DFT results

Calculations on the SnS-type GeS monolayer (biaxial strain ε = +2%, relaxation started from a polar configuration) with DFT (PBEsol) (remark: not checked against measurements) yield a 2D stress in the armchair direction (tensile positive) of 0.90 N/m and a 2D stress σ along the zigzag direction (σ > 0 for tension) of 1.46 N/m.

Calculations on the SnS-type SnSe monolayer (biaxial strain ε = +2%, relaxation started from a polar configuration) with DFT (PBEsol) (remark: not checked against measurements) yield a 2D stress in the armchair direction (tensile positive) of 0.99 N/m and a 2D stress σ along the zigzag direction (σ > 0 for tension) of 1.33 N/m.